Simulation summary

## amorphous In-Zn oxide (In:Zn = 1:2), O atom (bonded to 1 In and 3 Zn; 2.95 Å from the defect) at an O vacancy (charge +2; the missing O was bonded to 1 In and 3 Zn; nearest metals Zn at 1.8 Å, In at 2.5 Å, Zn at 2.5 Å, Zn at 2.6 Å and In at 3.3 Å)
HSE06 on r2SCAN geometries results
remark: such values missed their lab check; a learned potential made the glass; includes a lasting rearrangement of the glass; the sign means little, as η is near 1
nuclear quadrupole coupling constant C_Q of ¹⁷O: -2.09 MHz

## amorphous phase of In-Ga-Zn-O with 2:1:3 cation stoichiometry, O atom (bonded to 3 In and 1 Zn; 1.81 Å from the defect) at interstitial H (charge -1; as a hydroxyl; nearest metals Zn at 2.3 Å, Zn at 2.4 Å, Zn at 2.5 Å, Zn at 2.6 Å and In at 2.8 Å)
HSE06 on r2SCAN geometries results
remark: such values missed their lab check; a learned potential made the glass; metals trap two of the electrons, and in HSE06 such forms are almost never as stable as charge +1; includes a lasting rearrangement of the glass; the sign means little, as η is near 1
nuclear quadrupole coupling constant C_Q of ¹⁷O: -1.84 MHz

## amorphous In-Ga-Zn oxide (In:Ga:Zn = 1:3:6), O atom (bonded to 2 Ga and 1 Zn at 1.82 to 2.05 Å), defect-free, quenched sample 7
DFT-r2SCAN results
remark: such values missed their lab check; a learned potential made the glass
nuclear quadrupole coupling constant C_Q of ¹⁷O: 5.40 MHz
electric field gradient asymmetry parameter: 0.51

## a-GaZnO (Ga:Zn = 2:1), O atom (bonded to 2 Ga and 1 Zn; 3.78 Å from the defect) at interstitial H (charge +1; as a hydroxyl; nearest metals Zn at 2.3 Å, Ga at 2.4 Å, Zn at 2.5 Å, Ga at 2.7 Å and Ga at 3.2 Å)
DFT-r2SCAN results
remark: such values missed their lab check; a learned potential made the glass; includes a lasting rearrangement of the glass; the sign means little, as η is near 1
nuclear quadrupole coupling constant C_Q of ¹⁷O: 4.92 MHz
electric field gradient asymmetry parameter: 0.91

## amorphous phase of In-Ga-Zn-O with 3:1:1 cation stoichiometry, O atom (bonded to 2 In and 2 Ga; 2.82 Å from the defect) at interstitial H (charge +1; as a hydroxyl; nearest metals Zn at 2.2 Å, In at 2.4 Å, In at 2.6 Å, Ga at 2.6 Å and In at 2.9 Å)
LAK on r2SCAN geometries results
remark: such values missed their lab check; a learned potential made the glass
nuclear quadrupole coupling constant C_Q of ¹⁷O: -1.70 MHz

## amorphous In-Zn oxide (In:Zn = 2:1), O atom (bonded to 4 In; 3.24 Å from the defect) at an O vacancy holding one H (charge +1; as H on metal; the missing O was bonded to 3 In and 1 Zn; nearest metals Zn at 2.0 Å, In at 2.1 Å, In at 2.2 Å, In at 2.8 Å and In at 3.5 Å)
DFT-r2SCAN results
remark: such values missed their lab check; a learned potential made the glass
nuclear quadrupole coupling constant C_Q of ¹⁷O: 2.32 MHz
electric field gradient asymmetry parameter: 0.48

## a-InZnO (In:Zn = 5:1), O atom (of a hydroxyl; neighbours In at 2.26 Å (which has 5 O), In at 2.26 Å (6 O), In at 2.30 Å (5 O); H at 1.020 Å; 1.02 Å from the defect) at interstitial H (charge +1; as a hydroxyl; nearest metals In at 2.6 Å, In at 2.6 Å, In at 2.6 Å, In at 2.8 Å and Zn at 2.8 Å)
DFT-r2SCAN results
remark: such values missed their lab check; a learned potential made the glass; includes a lasting rearrangement of the glass; the sign means little, as η is near 1
nuclear quadrupole coupling constant C_Q of ¹⁷O: -3.46 MHz
electric field gradient asymmetry parameter: 0.92

## a-InGaO (In:Ga = 2:1), O atom (bonded to 3 In at 2.06 to 2.13 Å), defect-free, quenched sample 4
DFT-r2SCAN results
remark: such values missed their lab check; a learned potential made the glass
nuclear quadrupole coupling constant C_Q of ¹⁷O: 5.42 MHz
electric field gradient asymmetry parameter: 0.38